DFT results

Compound; Symmetry; Case; Functional; Remark; Result
Ti6Ir7Al16; Fm-3m, No. 225; -; vdW-DF-cx; -; electronic DOS in a window of about ±0.4 eV centered on the Fermi energy 0.548 states/eV per atom
NbRuCu4; F-43m, No. 216; Pd_Ru, 12.5% Pd; HSE; -; electronic DOS in a window of about ±0.4 eV centered on the Fermi energy 0.420 states/eV per atom
Ga4AlBN4Sb2; Cm, No. 8; -; r²SCAN; -; electronic DOS in a window of about ±0.4 eV centered on the Fermi energy 0.137 states/eV per atom
CaLaPt2Ni6B2; P6/mmm, No. 191; neutral La_Pt, 36-atom cell; BLYP; -; electronic DOS in a window of about ±0.4 eV centered on the Fermi energy 0.403 states/eV per atom
1T-SiTe2; P-3m1, No. 164; Mn_Si, 1 in 9; HSE; doubtful; "electronic DOS in a window of about ±0.4 eV centered on the Fermi energy 0.260 states/eV per atom; net spin magnetisation per cell 2.619 μB"
Mg5In4Ga; P4/mmm, No. 123; -; TASK; -; electronic DOS in a window of about ±0.4 eV centered on the Fermi energy 0.309 states/eV per atom
In2Al2NAs3; Amm2, No. 38; Cd_In (next to 2 As and 2 N), 25% Cd; GGA-PBEsol; -; electronic DOS in a window of about ±0.4 eV centered on the Fermi energy 0.279 states/eV per atom
Hf2Pd; Fd-3m; neutral Pd-on-Hf antisite (14-fold site), 24-atom cell; HSE; doubtful: the k-mesh, or the interpolation on it, may be too coarse; electronic DOS in a window of about ±0.4 eV centered on the Fermi energy 0.591 states/eV per atom
Hf2CSb; R-3m; Ge substituting for Sb, 1 in 7; GGA-PBEsol; -; electronic DOS in a window of about ±0.4 eV centered on the Fermi energy 0.549 states/eV per atom
Cu2VSe2S2; Cmm2, No. 35; -; MS0; -; electronic DOS in a window of about ±0.4 eV centered on the Fermi energy 0.643 states/eV per atom
A15 Nb3Pt; -; Mo_Pt, 1 in 8; BEEF-vdW; -; electronic DOS in a window of about ±0.4 eV centered on the Fermi energy 1.019 states/eV per atom
Sc3Cu2Zn3; P-62m, No. 189; neutral V_Zn, 24-atom cell; HSE; -; electronic DOS in a window of about ±0.4 eV centered on the Fermi energy 0.581 states/eV per atom
Sc2GeN; R-3m, No. 166; -; r²SCAN; -; electronic DOS in a window of about ±0.4 eV centered on the Fermi energy 0.280 states/eV per atom
SrMg11Pt; P-1, No. 2; -; LAK; -; electronic DOS in a window of about ±0.4 eV centered on the Fermi energy 0.455 states/eV per atom
Au5InGe; P4/mmm, No. 123; Si_In, 1 in 4; HSE; -; electronic DOS in a window of about ±0.4 eV centered on the Fermi energy 0.259 states/eV per atom
Ca3YNi8; Cm, No. 8; -; SOGGA; -; electronic DOS in a window of about ±0.4 eV centered on the Fermi energy 0.853 states/eV per atom
AuNiSb; F-43m, No. 216; Hg_Au, 1 in 8; SCAN+rVV10; -; electronic DOS in a window of about ±0.4 eV centered on the Fermi energy 0.508 states/eV per atom
Fe5NiB6; Amm2; -; GGA-PBEsol; -; "electronic DOS in a window of about ±0.4 eV centered on the Fermi energy 0.697 states/eV per atom; spin polarisation near the Fermi level -40.38 %; largest local spin magnetic moment μ_spin 1.037 μB"
Ir3Cu; P4/mmm, No. 123; Rh_Ir (next to 12 Ir), 16.7% Rh; LAK; -; electronic DOS in a window of about ±0.4 eV centered on the Fermi energy 0.924 states/eV per atom
Ca2NiAgC; P4/mmm, No. 123; -; GGA-PBEsol; -; electronic DOS in a window of about ±0.4 eV centered on the Fermi energy 0.388 states/eV per atom
HfPtGa6; R-3m, No. 166; Ta_Hf, 12.5% Ta; HSE; -; electronic DOS in a window of about ±0.4 eV centered on the Fermi energy 0.244 states/eV per atom
Nb6MoCr; I4/mmm, No. 139; -; HSE03; -; electronic DOS in a window of about ±0.4 eV centered on the Fermi energy 0.970 states/eV per atom
TiCo2Al3; P4/mmm, No. 123; neutral Ti_Co, 24-atom cell; DFT-LDA; -; electronic DOS in a window of about ±0.4 eV centered on the Fermi energy 0.718 states/eV per atom
Cu3Au-type Pt3Sn; -; Cu_Sn, 12.5% Cu; HSE; -; electronic DOS in a window of about ±0.4 eV centered on the Fermi energy 0.378 states/eV per atom
LaScZn4; F-43m; Ti substituting for Sc, 1 in 4; vdW-DF2; -; "electronic DOS in a window of about ±0.4 eV centered on the Fermi energy 0.713 states/eV per atom; spin polarisation near the Fermi level 9.84 %; net spin magnetisation per cell 2.046 μB; largest local spin magnetic moment μ_spin 1.511 μB"
BaMgGa4; P6/mmm, No. 191; -; optB86b-vdW; -; electronic DOS in a window of about ±0.4 eV centered on the Fermi energy 0.471 states/eV per atom
BaRuO3; P6_3mc, No. 186; F_O, 16.7% F; vdW-DF2; -; electronic DOS in a window of about ±0.4 eV centered on the Fermi energy 0.532 states/eV per atom
SrCa3Ag4; Pmm2, No. 25; -; r²SCAN; -; electronic DOS in a window of about ±0.4 eV centered on the Fermi energy 0.533 states/eV per atom
TiCo6Si6; P-31m; -; TM; -; "electronic DOS in a window of about ±0.4 eV centered on the Fermi energy 0.579 states/eV per atom; spin polarisation near the Fermi level -4.08 %; largest local spin magnetic moment μ_spin 0.378 μB"
Ti4GeN2; Cmcm, No. 63; Sn_Ge, 1 in 6; DFT-LDA; -; electronic DOS in a window of about ±0.4 eV centered on the Fermi energy 0.511 states/eV per atom
TiNb2Zn6; P6/mmm, No. 191; neutral H_i, 27-atom cell; OFR2; -; electronic DOS in a window of about ±0.4 eV centered on the Fermi energy 0.510 states/eV per atom
MoPd9Ag2; P4/mmm; Cu substituting for Pd (site 1 of 4), 1 in 18; r²SCAN; -; electronic DOS in a window of about ±0.4 eV centered on the Fermi energy 0.890 states/eV per atom